Simulation summary

Y2ZrScP2 (Immm), ε_biax = -1.6% in the (001) plane by r2SCAN meta-GGA → largest Sc–ligand distance in the first coordination shell 2.831 Å, strain component in the direction normal to (001) 0.965 %
ScAl3N4 (Amm2), ε_biax = +2% in the (010) plane by r2SCAN meta-GGA → largest Sc–ligand distance in the first coordination shell 2.072 Å, strain component in the direction normal to (010) -1.223 %
Sc3InN4 (Pmmm), +2.4% biaxial strain in the (010) plane by r2SCAN meta-GGA → largest Sc–ligand distance in the first coordination shell 2.339 Å, strain component in the direction normal to (010) -1.582 %
Sc2InN3 (Immm), under uniaxial strain of +2% in the [100] direction by r2SCAN meta-GGA → largest Sc–ligand distance in the first coordination shell 2.308 Å, mean transverse strain ε_trans -0.402 %
ScInN2 (Pmmn), under uniaxial strain of -1% in the [001] direction by r2SCAN meta-GGA → largest Sc–ligand distance in the first coordination shell 2.309 Å, mean transverse strain ε_trans 0.237 %
YSc2InN4 (Cmmm), ε_biax = +1% in the (001) plane by r2SCAN meta-GGA → largest Sc–ligand distance in the first coordination shell 2.368 Å, strain component in the direction normal to (001) -0.507 %
Sc3AlSi2 (Immm) by r2SCAN meta-GGA → largest Sc–ligand distance in the first coordination shell 3.216 Å
ScGe (Cmcm), ε_biax = -0.8% in the (001) plane by r2SCAN meta-GGA → largest Sc–ligand distance in the first coordination shell 3.013 Å, strain component in the direction normal to (001) 0.446 %
ScGaN2 (Cm), -2% uniaxial strain along [010] by HSE06 hybrid DFT → largest Sc–ligand distance in the first coordination shell 2.179 Å, mean transverse strain ε_trans 0.757 %
K3Sc3Se2STe3 (Cm), under uniaxial strain of -0.8% in the [100] direction by r2SCAN meta-GGA → largest Sc–ligand distance in the first coordination shell 2.955 Å, mean transverse strain ε_trans 0.200 %
Sc4As3S (Cmmm) by r2SCAN meta-GGA → largest Sc–ligand distance in the first coordination shell 2.710 Å
Sc2Se3 (Immm), +0.5% uniaxial strain along [010] by r2SCAN meta-GGA → largest Sc–ligand distance in the first coordination shell 2.720 Å, mean transverse strain ε_trans -0.112 %
ScGa2AlN4 (Amm2), +1.5% uniaxial strain along [100] by r2SCAN meta-GGA → largest Sc–ligand distance in the first coordination shell 2.071 Å, mean transverse strain ε_trans -0.413 %
YSc3O8 (Cm), ε_biax = -1.6% in the (010) plane by r2SCAN meta-GGA → largest Sc–ligand distance in the first coordination shell 2.296 Å, strain component in the direction normal to (010) 1.858 %
Sr4YSc7O16 (Pm), pressurized to 8 GPa by r2SCAN meta-GGA → largest Sc–ligand distance in the first coordination shell 2.166 Å, volume change -4.707 %
ScVO4 (P2/c), under uniaxial strain of -0.8% in the [010] direction by r2SCAN meta-GGA → largest Sc–ligand distance in the first coordination shell 2.371 Å, mean transverse strain ε_trans 0.156 %
CrB-type ScSi (Cmcm), under uniaxial strain of -3% in the [010] direction by r2SCAN meta-GGA → largest Sc–ligand distance in the first coordination shell 2.910 Å, mean transverse strain ε_trans 0.467 %
Sc4HfTiIr6 (C2/m), -0.5% biaxial strain in the (100) plane by r2SCAN meta-GGA → largest Sc–ligand distance in the first coordination shell 3.389 Å, strain component in the direction normal to (100) 0.436 %
Sc2InGaN4 (Cmmm) by r2SCAN meta-GGA → largest Sc–ligand distance in the first coordination shell 2.276 Å
Sc2InAlN4 (Cmmm) by r2SCAN meta-GGA → largest Sc–ligand distance in the first coordination shell 2.238 Å